Calculated properties

* Sc3Ir2Ni (P4/mmm), (101) surface, 6.0 Å film: r2SCAN meta-GGA workfunction 3.44 eV
* Zr2NbCN2 (I4/mmm), (110) surface, 9.0 Å film: TM workfunction 2.60 eV
* TiRh8 (I4/mmm), (110) surface plane, 11.4 Å film: r2SCAN meta-GGA workfunction 4.80 eV
* Rh2Si (Pnma), (001) surface plane, 11.1 Å film: r2SCAN meta-GGA workfunction 4.73 eV
* CoPd (R-3m), (10-11) surface plane, 9.1 Å film: r2SCAN meta-GGA workfunction 4.73 eV
* SrScAs (P4/nmm), (100) surface, 6.4 Å film: r2SCAN+D3(BJ)-ATM (remark: doubtful) workfunction 3.05 eV
* ZrAuGa, (110)-cut slab, about 13 Å thick, with In for the outermost Ga: HSE06 hybrid DFT (remark: doubtful: this k-mesh is coarse for a metal) workfunction 4.02 eV
* YCuBi2 (P4/nmm), (100) surface plane, 9.0 Å film: DFT-LDA workfunction 4.15 eV
* SrMgCu2Zn2 (P-3m1), (11-20) surface, 6.4 Å film: DFT (PBEsol) workfunction 3.56 eV
* CaPtSi (Pnma), (010) surface plane, 6.5 Å film: HSE12 workfunction 3.36 eV
* TiVSn2S8 (P2/m), sheet, 2 layers: TM (remark: doubtful: the cells may differ in a second way, such as a distortion that only some of them made, so their differences needn't come from the stated change) workfunction 6.02 eV
* NbRu4CuAl4 (Amm2), (010) surface, 4.2 Å film: HSE06 hybrid DFT workfunction 4.61 eV
* TiRuPtAl (P4mm), (110) surface plane, 11.1 Å film: r2SCAN meta-GGA workfunction 4.57 eV
* RuCu, (11-20)-cut slab, about 8 Å thick, with Co for the outermost Ru: BEEF-vdW workfunction 4.62 eV
* ZrTaIr2 (P4/mmm), (110) surface plane, 10.5 Å film: HLE17 workfunction 4.38 eV
* Fe2Co2Al7 (C2/m), (100) surface plane, 8.9 Å film: MVS workfunction 4.06 eV
* Ag2Sn, (100)-cut slab, about 7 Å thick, with In for the outermost Sn: HISS workfunction 3.92 eV
* Zr2Ta2Rh (I4/mmm), (101) surface, 13.0 Å film: r2SCAN-L workfunction 3.12 eV
* Pt2NiSi4 (R-3m), (11-20) surface, 7.5 Å film: r2SCAN meta-GGA workfunction 4.98 eV
* TaNbIn (I4mm), (100) surface, 3.5 Å film: HSE06 hybrid DFT workfunction 3.48 eV
* Ba5ZnIn2 (Pbam), (010) surface plane, 21.2 Å film: HSE06 hybrid DFT workfunction 2.09 eV
* IrAlO4 (Cmmm), (100) surface plane, 9.3 Å film: DFT (PBEsol) workfunction 7.10 eV
* SrZnGa (P63/mmc), (11-20) surface plane, 6.8 Å film: DFT (PBEsol) workfunction 3.39 eV
* Sc4GaC2Sb (P-6m2), (11-20) surface plane, 6.6 Å film: DFT (PBEsol) workfunction 2.99 eV